First-principles data

[DFT (PBEsol)] zinc silicate-II, substitutional vanadium on the Si site, 1 in 4: M_tot per cell = 0.926 μ_B, maximum atom-resolved spin moment = 0.701 μ_B
[DFT (r2SCAN)] SrPdIn (space group #187): electronic DOS in a window of about ±0.4 eV centered on the Fermi energy = 0.602 states/eV per atom
[hybrid DFT (HSE06)] Ta2CuAl5 (space group #123): electronic DOS in a window of about ±0.4 eV centered on the Fermi energy = 0.368 states/eV per atom
[DFT (r2SCAN)] HfFePtAl (space group #216), substitutional Zn on the Al site (Zn(Al)), 1 in 8: electronic DOS in a window of about ±0.4 eV centered on the Fermi energy = 0.588 states/eV per atom, spin polarization around the Fermi energy = 1.29 %, M_tot per cell = 7.47 μ_B, maximum atom-resolved spin moment = 1.362 μ_B